Relaxed structures from a DFT study of Al on Si's site next to interstitial C in SiC (P63mc)

They can include metastable forms and reference structures, such as a clean host or a free molecule. Learned potentials proposed many of the starting structures, and made any amorphous part.

A periodic cell (AlC201Si199, charge +1), relaxed in HSE06:
401
Lattice="15.3638 0 0 -7.6819 13.3055 0 0 0 20.1123" pbc="T T T"
C 0.002 0.004 1.882
C 3.061 0.016 1.853
C 6.165 0.019 1.853
C 9.225 0.004 1.878
C 12.295 0.003 1.883
C -1.534 2.663 1.884
C 1.537 2.665 1.883
C 4.61 2.667 1.877
C 7.691 2.67 1.875
C 10.759 2.664 1.883
C -3.069 5.322 1.882
C 0.003 5.321 1.883
C 3.076 5.324 1.883
C 6.149 5.326 1.883
C 9.224 5.327 1.884
C -4.605 7.979 1.872
C -1.529 7.966 1.853
C 1.542 7.981 1.877
C 4.614 7.985 1.883
C 7.687 7.987 1.886
C 3.085 10.648 1.875
C 6.152 10.647 1.884
C -6.147 10.651 1.872
C -3.061 10.652 1.884
C 0.026 10.652 1.853
Si -1.486 9.734 2.429
Si -3.069 12.474 2.429
Si 0.002 1.778 2.511
Si 3.074 1.784 2.505
Si 6.154 1.793 2.495
Si 9.223 1.778 2.508
Si 12.294 1.776 2.512
Si -1.533 4.435 2.511
Si 1.54 4.438 2.51
Si 4.612 4.44 2.51
Si 7.687 4.442 2.508
Si 10.758 4.436 2.511
Si -3.067 7.094 2.499
Si 0.009 7.093 2.505
Si 3.078 7.097 2.51
Si 6.149 7.099 2.512
Si 9.221 7.098 2.51
Si -4.626 9.748 2.465
Si 1.557 9.755 2.495
Si 4.617 9.759 2.508
Si 7.684 9.76 2.51
Si -6.144 12.425 2.499
Si 0.008 12.424 2.496
Si 3.078 12.421 2.508
Si 6.148 12.421 2.511
C -1.464 9.725 4.304
C -3.065 12.498 4.304
C 0.002 1.776 4.405
C 3.075 1.778 4.405
C 6.154 1.801 4.38
C 9.221 1.778 4.401
C 12.293 1.776 4.405
C -1.533 4.437 4.405
C 1.54 4.437 4.404
C 4.612 4.441 4.402
C 7.689 4.448 4.4
C 10.758 4.438 4.405
C -3.066 7.098 4.398
C 0.004 7.096 4.405
C 3.079 7.096 4.402
C 6.154 7.101 4.405
C 9.232 7.109 4.408
C -4.595 9.766 4.37
C 1.564 9.752 4.38
C 4.624 9.757 4.4
C 7.699 9.763 4.408
C -6.141 12.424 4.398
C 0.002 12.42 4.392
C 3.077 12.419 4.401
C 6.15 12.42 4.405
Si -3.002 10.686 4.579
Si -0.002 0.005 5.025
Si 3.07 0.005 5.01
Si 6.162 0.039 5.003
Si 9.222 0.003 5.021
Si 12.292 0.002 5.025
Si -1.536 2.662 5.026
Si 1.537 2.666 5.024
Si 4.614 2.669 5.023
Si 7.689 2.676 5.019
Si 10.756 2.662 5.025
Si -3.07 5.319 5.025
Si 0.004 5.321 5.024
Si 3.077 5.325 5.025
Si 6.149 5.327 5.024
Si 9.223 5.327 5.024
Si -4.591 7.986 5.018
Si -1.534 7.979 5.01
Si 1.546 7.984 5.023
Si 4.615 7.984 5.024
Si 7.688 7.987 5.028
Si 0.042 10.64 5.003
Si 3.089 10.643 5.019
Si 6.152 10.647 5.024
Si -6.135 10.659 5.018
C -2.738 10.838 6.361
C 12.29 -0.001 6.912
C 15.361 0 6.915
C 6.14 0.115 6.863
C -1.537 2.661 6.913
C 1.535 2.666 6.911
C 4.597 2.674 6.912
C 7.69 2.687 6.906
C 10.753 2.661 6.912
C 0.004 5.319 6.911
C 3.073 5.322 6.912
C 6.143 5.325 6.911
C 9.211 5.319 6.911
C 12.29 5.321 6.915
C -1.544 7.988 6.918
C 1.542 7.967 6.912
C 4.61 7.98 6.911
C 7.68 7.982 6.917
C 10.734 7.959 6.921
C 0.097 10.583 6.863
C 3.099 10.639 6.906
C 6.139 10.64 6.911
C 9.186 10.639 6.921
C -4.609 13.297 6.918
C 1.532 13.303 6.909
C -3.392 10.46 7.344
Si 1.523 0.906 7.546
Si 4.615 0.907 7.548
Si 7.683 0.922 7.527
Si 10.751 0.885 7.54
Si 13.82 0.889 7.544
Si -0.003 3.547 7.544
Si 12.289 3.541 7.544
Si 3.071 3.556 7.544
Si 6.142 3.553 7.54
Si 9.218 3.55 7.542
Si -1.527 6.189 7.546
Si 1.542 6.204 7.544
Si 4.607 6.209 7.542
Si 7.676 6.206 7.545
Si 10.736 6.174 7.55
Si 0.02 8.866 7.548
Si 3.075 8.866 7.54
Si 6.139 8.867 7.545
Si 1.567 11.515 7.527
Si 4.611 11.531 7.542
Si 7.642 11.534 7.55
Si 9.2 8.86 7.566
Al -1.307 11.664 7.617
Si -3.098 8.632 7.695
Si -4.828 11.629 7.695
C 1.529 0.891 9.439
C 4.6 0.885 9.443
C 7.667 0.88 9.427
C 10.747 0.883 9.432
C 13.821 0.885 9.435
C -0.004 3.546 9.435
C 3.068 3.548 9.435
C 6.141 3.547 9.433
C 9.212 3.542 9.434
C 12.286 3.544 9.435
C -1.538 6.201 9.439
C 1.534 6.206 9.435
C 4.606 6.208 9.434
C 7.678 6.207 9.437
C 10.745 6.198 9.441
C -0.007 8.864 9.443
C 3.069 8.867 9.433
C 6.141 8.868 9.437
C 1.522 11.523 9.427
C 4.6 11.529 9.434
C 7.667 11.529 9.441
C -3.078 8.819 9.527
C 9.216 8.869 9.455
C -1.562 11.517 9.532
C -4.656 11.553 9.527
Si 1.526 13.3 10.049
Si 3.061 0.03 10.101
Si 15.354 0.002 10.063
Si 1.532 2.666 10.061
Si 4.605 2.664 10.061
Si 7.673 2.655 10.056
Si 10.748 2.656 10.056
Si 13.823 2.659 10.059
Si 0.002 5.316 10.061
Si 3.071 5.321 10.059
Si 6.14 5.319 10.058
Si 9.207 5.311 10.063
Si 12.287 5.313 10.063
Si -1.516 7.959 10.101
Si 1.536 7.979 10.061
Si 4.603 7.98 10.058
Si 7.67 7.977 10.067
Si 10.728 7.955 10.106
Si -3.086 10.637 10.102
Si -0.01 10.635 10.082
Si 3.063 10.641 10.056
Si 6.129 10.641 10.063
Si 9.18 10.636 10.106
Si -1.55 13.302 10.082
Si 4.601 13.303 10.056
C 1.533 2.661 11.945
C 4.605 2.662 11.946
C 7.676 2.658 11.941
C 10.75 2.658 11.941
C 13.824 2.659 11.942
C -0.002 5.32 11.945
C 3.07 5.321 11.943
C 6.141 5.32 11.943
C 9.212 5.318 11.946
C 12.287 5.319 11.946
C 1.535 7.98 11.946
C 4.605 7.981 11.943
C 7.675 7.979 11.95
C 3.067 10.642 11.941
C 6.138 10.642 11.946
C 1.53 13.302 11.937
C 4.604 13.304 11.941
C 7.677 13.304 11.946
C 3.066 0.008 11.97
C 6.139 0.005 11.962
C -1.533 7.974 11.97
C 10.741 7.973 11.973
C -3.09 10.635 11.973
C 0 10.637 11.962
C 9.202 10.638 11.973
Si -0.004 1.774 12.574
Si 3.07 1.782 12.586
Si 6.141 1.777 12.58
Si 9.213 1.771 12.569
Si 12.287 1.772 12.571
Si -1.539 4.432 12.574
Si 1.534 4.434 12.574
Si 4.606 4.435 12.574
Si 7.676 4.431 12.573
Si 10.749 4.43 12.574
Si -3.076 7.088 12.587
Si 0.005 7.09 12.586
Si 3.071 7.094 12.574
Si 6.138 7.092 12.575
Si 9.204 7.087 12.588
Si -4.623 9.75 12.598
Si -1.539 9.754 12.589
Si 1.536 9.753 12.58
Si 4.602 9.755 12.573
Si 7.666 9.751 12.588
Si -6.155 12.42 12.587
Si -3.078 12.419 12.589
Si -0.004 12.417 12.577
Si 3.067 12.416 12.569
Si 6.138 12.417 12.574
C -0.002 1.774 14.463
C 3.071 1.777 14.471
C 6.143 1.776 14.468
C 9.216 1.773 14.46
C 12.289 1.773 14.461
C -1.538 4.434 14.463
C 1.535 4.435 14.463
C 4.607 4.436 14.464
C 7.679 4.434 14.463
C 10.752 4.434 14.463
C -3.076 7.093 14.472
C 0.002 7.093 14.471
C 3.072 7.095 14.464
C 6.142 7.094 14.465
C 9.211 7.092 14.473
C -4.616 9.754 14.479
C -1.539 9.755 14.473
C 1.537 9.754 14.468
C 4.606 9.756 14.463
C 7.675 9.754 14.473
C -6.15 12.418 14.472
C -3.076 12.418 14.473
C -0.002 12.418 14.466
C 3.07 12.417 14.46
C 6.142 12.417 14.463
Si 3.069 0.002 15.088
Si 6.145 0.001 15.085
Si 9.218 0 15.081
Si 12.288 -0.001 15.082
Si 15.359 0 15.086
Si 1.533 2.663 15.086
Si 4.608 2.664 15.088
Si 7.681 2.661 15.084
Si 10.752 2.659 15.082
Si 13.825 2.66 15.084
Si 0 5.319 15.086
Si 3.072 5.322 15.084
Si 6.143 5.321 15.085
Si 9.215 5.318 15.087
Si 12.289 5.318 15.086
Si -1.537 7.98 15.088
Si 1.538 7.981 15.088
Si 4.607 7.982 15.085
Si 7.676 7.98 15.091
Si 10.75 7.979 15.092
Si -3.076 10.643 15.09
Si 0.001 10.644 15.085
Si 3.072 10.644 15.084
Si 6.14 10.644 15.087
Si 9.211 10.643 15.092
C 3.071 0.002 16.971
C 6.147 0.002 16.969
C 9.221 0.002 16.965
C 12.291 0.001 16.968
C 15.361 0.001 16.969
C -1.537 2.661 16.969
C 1.535 2.663 16.969
C 4.609 2.664 16.97
C 7.683 2.664 16.968
C 10.755 2.661 16.968
C 0.001 5.32 16.969
C 3.073 5.323 16.969
C 6.146 5.323 16.97
C 9.218 5.321 16.971
C 12.29 5.32 16.969
C -1.536 7.981 16.971
C 1.539 7.982 16.97
C 4.61 7.984 16.97
C 7.68 7.983 16.974
C 10.754 7.981 16.974
C -3.073 10.645 16.972
C 0.002 10.645 16.969
C 3.075 10.645 16.968
C 6.144 10.645 16.971
C 9.216 10.645 16.974
Si 1.532 0.89 17.592
Si 4.61 0.891 17.592
Si 7.686 0.89 17.59
Si 10.756 0.888 17.595
Si 13.826 0.888 17.597
Si -0.001 3.548 17.597
Si 3.072 3.55 17.596
Si 6.147 3.55 17.597
Si 9.22 3.548 17.597
Si 12.291 3.547 17.597
Si -1.536 6.205 17.592
Si 1.537 6.208 17.596
Si 4.609 6.21 17.597
Si 7.682 6.209 17.599
Si 10.755 6.206 17.596
Si -3.072 8.87 17.594
Si 0.003 8.87 17.592
Si 3.074 8.871 17.597
Si 6.145 8.871 17.599
Si 9.217 8.87 17.598
Si -4.61 11.532 17.594
Si -1.534 11.533 17.591
Si 1.541 11.534 17.59
Si 4.61 11.533 17.597
Si 7.679 11.534 17.596
C 1.531 0.893 19.48
C 4.611 0.892 19.481
C 7.692 0.894 19.478
C 10.759 0.89 19.487
C 13.828 0.889 19.489
C 0 3.549 19.489
C 12.293 3.548 19.489
C 3.073 3.55 19.487
C 6.148 3.551 19.488
C 9.223 3.552 19.487
C -1.534 6.203 19.48
C 1.538 6.209 19.487
C 4.611 6.211 19.489
C 7.684 6.211 19.491
C 10.758 6.208 19.487
C -3.07 8.871 19.486
C 0.005 8.87 19.481
C 3.076 8.872 19.488
C 6.148 8.872 19.491
C 9.22 8.872 19.489
C -4.607 11.534 19.486
C -1.531 11.535 19.482
C 1.547 11.537 19.478
C 4.614 11.534 19.487
C 7.682 11.535 19.487
Si -0.001 0.004 20.106
Si 3.067 0.01 20.086
Si 6.157 0.01 20.085
Si 9.225 0.004 20.103
Si 12.294 0.002 20.108
Si -1.535 2.662 20.109
Si 1.537 2.664 20.107
Si 4.61 2.666 20.103
Si 7.688 2.666 20.103
Si 10.758 2.663 20.108
Si -3.07 5.32 20.106
Si 0.003 5.321 20.107
Si 3.075 5.324 20.108
Si 6.147 5.324 20.109
Si 9.221 5.324 20.108
Si -4.607 7.98 20.097
Si -1.531 7.974 20.086
Si 1.541 7.982 20.103
Si 4.612 7.984 20.109
Si 7.683 7.985 20.109
Si -6.147 10.648 20.097
Si -3.068 10.648 20.092
Si 0.014 10.65 20.085
Si 3.08 10.647 20.103
Si 6.148 10.647 20.108

A periodic cell (AlC201Si199, net moment 1 μB), relaxed in HSE06:
401
Lattice="15.3638 0 0 -7.6819 13.3055 0 0 0 20.1123" pbc="T T T"
Si -0.001 0 -0.002
Si 3.072 0 -0.002
Si 1.536 2.662 -0.001
Si 0.001 5.323 0
Si 3.073 5.322 -0.001
Si 6.145 5.322 -0.002
Si -1.535 7.983 -0.001
Si 1.537 7.983 0
Si 4.609 7.983 -0.001
Si -6.147 10.645 -0.002
Si -3.072 10.644 -0.001
Si 0.001 10.643 -0.001
Si 3.073 10.643 0
Si 6.145 10.644 -0.001
C 0 0 1.883
C 3.072 0 1.883
C -1.534 2.662 1.881
C 1.537 2.662 1.884
C 4.608 2.661 1.883
C 7.682 2.66 1.882
C 10.757 2.66 1.881
C -3.071 5.323 1.882
C 0.002 5.323 1.885
C 3.074 5.322 1.886
C 6.146 5.322 1.884
C 9.219 5.323 1.882
C -4.608 7.985 1.881
C -1.535 7.984 1.884
C 1.538 7.982 1.886
C 4.61 7.982 1.886
C 7.681 7.984 1.883
C -6.146 10.645 1.883
C -3.073 10.644 1.883
C 0 10.643 1.884
C 3.073 10.643 1.885
C 6.145 10.643 1.884
C -1.537 13.303 1.881
C 1.536 13.303 1.882
C 4.609 13.302 1.881
Si 0.002 1.774 2.511
Si 3.073 1.774 2.512
Si 6.143 1.771 2.505
Si 9.22 1.771 2.507
Si 12.297 1.771 2.504
Si -1.535 4.436 2.512
Si 1.537 4.435 2.514
Si 4.61 4.435 2.514
Si 7.682 4.435 2.507
Si 10.758 4.435 2.507
Si -3.072 7.098 2.511
Si 0.001 7.096 2.514
Si 3.074 7.096 2.515
Si 6.147 7.095 2.514
Si 9.22 7.1 2.505
Si -4.61 9.759 2.51
Si -1.536 9.757 2.512
Si 1.537 9.756 2.514
Si 4.61 9.756 2.514
Si 7.682 9.758 2.512
Si -6.146 12.419 2.512
Si -3.074 12.418 2.51
Si -0.001 12.417 2.511
Si 3.073 12.417 2.512
Si 6.146 12.417 2.511
C 0.004 1.773 4.4
C 3.073 1.773 4.403
C 6.14 1.767 4.394
C 9.221 1.771 4.397
C 12.304 1.767 4.389
C -1.535 4.437 4.404
C 1.538 4.435 4.406
C 4.612 4.433 4.407
C 7.683 4.434 4.398
C 10.759 4.434 4.397
C -3.072 7.1 4.401
C 0.001 7.097 4.406
C 3.075 7.095 4.407
C 6.149 7.094 4.407
C 9.221 7.105 4.394
C -4.611 9.761 4.399
C -1.538 9.758 4.403
C 1.536 9.756 4.406
C 4.61 9.755 4.406
C 7.683 9.757 4.403
C -6.147 12.419 4.402
C -3.077 12.418 4.399
C -0.003 12.416 4.401
C 3.072 12.417 4.404
C 6.148 12.415 4.4
Si -0.001 0 5.024
Si 3.07 -0.001 5.024
Si 10.774 2.65 5
Si -1.53 2.66 5.021
Si 1.538 2.66 5.025
Si 4.609 2.657 5.023
Si 7.674 2.653 5
Si -3.072 5.327 5.024
Si 0.001 5.322 5.027
Si 3.075 5.321 5.027
Si 6.149 5.32 5.028
Si 9.221 5.333 5
Si -4.607 7.99 5.021
Si -1.536 7.985 5.026
Si 1.538 7.982 5.027
Si 4.611 7.982 5.027
Si 7.685 7.986 5.023
Si -6.146 10.647 5.024
Si -3.075 10.646 5.021
Si -0.001 10.643 5.026
Si 3.073 10.643 5.027
Si 6.147 10.643 5.025
Si -1.541 13.3 5.021
Si 1.532 13.302 5.024
Si 4.613 13.301 5.021
C 3.067 -0.001 6.91
C 15.361 0.001 6.911
C 10.795 2.637 6.877
C -1.527 2.661 6.902
C 1.54 2.66 6.91
C 4.61 2.655 6.911
C 7.669 2.651 6.884
C -3.072 5.334 6.908
C 0.004 5.323 6.913
C 3.078 5.32 6.914
C 6.152 5.318 6.921
C 9.221 5.339 6.884
C -4.607 7.997 6.905
C -1.535 7.987 6.912
C 1.54 7.981 6.913
C 4.614 7.98 6.914
C 7.688 7.986 6.911
C -6.148 10.649 6.91
C -3.078 10.647 6.905
C -0.003 10.641 6.912
C 3.074 10.641 6.913
C 6.148 10.642 6.91
C -1.547 13.297 6.905
C 1.526 13.298 6.908
C 4.614 13.297 6.902
Si 9.264 3.522 7.386
Si 1.532 0.887 7.54
Si 4.603 0.879 7.54
Si 7.669 0.866 7.545
Si 10.753 0.862 7.539
Si 13.823 0.89 7.538
Si 0.005 3.547 7.541
Si 3.074 3.544 7.54
Si 6.146 3.538 7.534
Si 12.311 3.562 7.539
Si -1.531 6.215 7.544
Si 1.541 6.208 7.542
Si 4.615 6.206 7.544
Si 7.691 6.214 7.534
Si 10.766 6.231 7.545
Si -3.069 8.88 7.539
Si 0.003 8.868 7.542
Si 3.077 8.867 7.542
Si 6.149 8.871 7.54
Si 9.222 8.879 7.54
Si -4.612 11.533 7.54
Si -1.543 11.523 7.539
Si 1.534 11.523 7.544
Si 4.612 11.527 7.541
Si 7.68 11.535 7.54
C 8.956 2.961 9.259
C 9.596 4.068 9.257
C 7.597 0.738 9.44
C 10.744 0.766 9.396
C 1.527 0.888 9.434
C 4.591 0.872 9.436
C 13.816 0.894 9.432
C 3.071 3.545 9.433
C 6.126 3.522 9.435
C 0.026 3.552 9.433
C 12.391 3.618 9.396
C -1.508 6.234 9.434
C 1.553 6.207 9.434
C 4.631 6.196 9.436
C 7.695 6.239 9.435
C 10.841 6.358 9.44
C -3.045 8.908 9.431
C 0.011 8.864 9.433
C 3.083 8.857 9.434
C 6.148 8.873 9.433
C 9.222 8.893 9.436
C -4.615 11.534 9.435
C -1.555 11.489 9.431
C 1.529 11.494 9.434
C 4.619 11.507 9.433
C 7.676 11.539 9.434
Si -1.514 2.68 10.048
Si 4.604 13.277 10.048
Si 15.351 0.007 10.055
Si 7.472 2.438 10.125
Si 4.579 2.647 10.058
Al 10.919 2.566 10.095
Si 1.539 2.661 10.056
Si 0.013 5.326 10.053
Si 3.084 5.318 10.055
Si 6.169 5.309 10.06
Si -3.04 5.354 10.05
Si 9.307 5.614 10.124
Si -1.523 7.996 10.056
Si 1.545 7.978 10.055
Si 4.618 7.975 10.055
Si 7.679 8.016 10.058
Si -4.568 8.073 10.065
Si -3.079 10.648 10.06
Si -0.005 10.627 10.056
Si 3.076 10.631 10.053
Si 6.147 10.642 10.056
Si -6.153 10.661 10.058
Si -1.593 13.225 10.065
Si -4.628 13.303 10.058
Si 1.525 13.261 10.05
C 3.064 0 11.946
C 12.286 0.001 11.942
C 15.356 0.004 11.943
C 1.534 2.661 11.943
C 4.603 2.654 11.946
C 13.824 2.665 11.942
C -3.068 5.332 11.942
C 0.004 5.324 11.941
C 3.078 5.32 11.941
C 6.152 5.318 11.94
C -1.534 7.988 11.943
C 1.54 7.981 11.942
C 4.614 7.98 11.941
C 7.684 7.992 11.946
C -3.078 10.647 11.948
C -0.004 10.64 11.943
C 3.073 10.64 11.941
C 6.144 10.646 11.943
C -6.15 10.652 11.946
C 1.53 13.296 11.942
C 7.665 2.636 11.963
C 10.744 2.667 12.028
C 9.232 5.349 11.963
C -4.605 8.006 11.953
C -1.554 13.29 11.954
Si -0.007 1.778 12.571
Si 3.063 1.772 12.576
Si 6.122 1.754 12.598
Si 9.225 1.762 12.584
Si 12.284 1.778 12.589
Si -1.535 4.438 12.57
Si 1.537 4.436 12.57
Si 4.61 4.431 12.571
Si 7.685 4.433 12.558
Si 10.768 4.435 12.584
Si -3.07 7.104 12.574
Si 0.001 7.097 12.57
Si 3.075 7.095 12.57
Si 6.149 7.097 12.571
Si 9.223 7.126 12.598
Si -4.612 9.771 12.585
Si -1.54 9.759 12.575
Si 1.536 9.755 12.57
Si 4.609 9.756 12.57
Si 7.679 9.766 12.576
Si -6.155 12.424 12.575
Si -3.086 12.414 12.585
Si -0.005 12.412 12.574
Si 3.07 12.416 12.57
Si 6.139 12.422 12.571
C -0.001 1.776 14.464
C 3.069 1.774 14.467
C 6.137 1.769 14.478
C 9.21 1.767 14.475
C 12.297 1.77 14.479
C -1.537 4.437 14.464
C 1.537 4.436 14.463
C 4.611 4.433 14.462
C 7.688 4.432 14.454
C 10.757 4.446 14.475
C -3.073 7.101 14.466
C 0 7.097 14.463
C 3.074 7.095 14.462
C 6.148 7.095 14.462
C 9.219 7.106 14.478
C -4.612 9.764 14.473
C -1.539 9.759 14.466
C 1.535 9.757 14.463
C 4.609 9.756 14.463
C 7.68 9.76 14.467
C -6.15 12.421 14.466
C -3.08 12.418 14.473
C -0.004 12.416 14.466
C 3.071 12.417 14.464
C 6.143 12.418 14.464
Si 3.067 0.001 15.09
Si 15.36 0.002 15.086
Si -1.536 2.663 15.089
Si 1.533 2.662 15.085
Si 4.604 2.661 15.09
Si 7.681 2.657 15.088
Si 10.753 2.662 15.082
Si -3.071 5.327 15.089
Si 0 5.323 15.084
Si 3.073 5.322 15.083
Si 6.149 5.32 15.081
Si 9.221 5.325 15.088
Si -4.606 7.989 15.092
Si -1.536 7.985 15.086
Si 1.537 7.983 15.083
Si 4.61 7.983 15.083
Si 7.679 7.988 15.09
Si -6.149 10.649 15.09
Si -3.075 10.645 15.092
Si -0.001 10.643 15.086
Si 3.072 10.644 15.084
Si 6.143 10.646 15.085
Si -1.54 13.299 15.092
Si 1.533 13.302 15.089
Si 4.608 13.304 15.089
C 3.07 0.001 16.974
C 15.362 0.001 16.971
C -1.536 2.663 16.974
C 1.535 2.662 16.971
C 4.607 2.662 16.974
C 7.68 2.662 16.972
C 10.754 2.662 16.97
C -3.071 5.324 16.974
C 0.001 5.323 16.97
C 3.073 5.322 16.969
C 6.147 5.321 16.967
C 9.216 5.324 16.972
C -4.608 7.985 16.975
C -1.535 7.984 16.971
C 1.537 7.983 16.97
C 4.61 7.983 16.969
C 7.68 7.985 16.973
C -6.148 10.646 16.974
C -3.073 10.644 16.975
C 0 10.643 16.971
C 3.072 10.643 16.97
C 6.144 10.645 16.971
C -1.538 13.304 16.975
C 1.535 13.303 16.974
C 4.608 13.304 16.974
Si 1.534 0.888 17.6
Si 4.607 0.887 17.601
Si 7.682 0.886 17.6
Si 10.754 0.887 17.599
Si 13.826 0.888 17.599
Si 0 3.55 17.6
Si 3.071 3.549 17.6
Si 6.145 3.548 17.599
Si 9.218 3.548 17.598
Si 12.29 3.549 17.599
Si -1.535 6.21 17.6
Si 1.537 6.209 17.598
Si 4.61 6.209 17.597
Si 7.681 6.21 17.599
Si 10.755 6.21 17.6
Si -3.071 8.871 17.602
Si 0.001 8.87 17.599
Si 3.073 8.869 17.598
Si 6.144 8.871 17.6
Si 9.218 8.872 17.601
Si -4.61 11.532 17.601
Si -1.536 11.53 17.602
Si 1.536 11.529 17.6
Si 4.608 11.531 17.6
Si 7.679 11.533 17.6
C 1.535 0.888 19.49
C 4.608 0.887 19.491
C 7.682 0.886 19.49
C 10.754 0.886 19.49
C 13.827 0.887 19.49
C 0.001 3.549 19.49
C 3.072 3.549 19.49
C 6.145 3.548 19.49
C 9.218 3.548 19.489
C 12.291 3.549 19.49
C -1.535 6.21 19.491
C 1.538 6.209 19.49
C 4.61 6.209 19.489
C 7.681 6.209 19.49
C 10.755 6.21 19.49
C -3.071 8.87 19.491
C 0.001 8.869 19.491
C 3.073 8.869 19.49
C 6.145 8.87 19.49
C 9.218 8.871 19.491
C -4.61 11.532 19.491
C -1.536 11.53 19.491
C 1.537 11.529 19.491
C 4.608 11.53 19.49
C 7.681 11.532 19.49
Si 6.145 -0.001 20.109
Si -1.535 2.662 20.109
Si 4.608 2.662 20.11
Si 7.682 2.661 20.109
Si 10.755 2.661 20.108
Si -3.072 5.323 20.109
Si 9.219 5.322 20.109
Si -4.608 7.984 20.109
Si 7.681 7.984 20.11
Si 1.537 13.304 20.11
Si 4.609 13.304 20.109
